Crystal & Symmetry & System & Theory & Work function [eV] \\
\hline
AuPb$_3$ & I$\bar{4}$2m, No. 121 & (110) surface, 8.5-Å-thick slab & DFT-PBEsol & 3.73 \\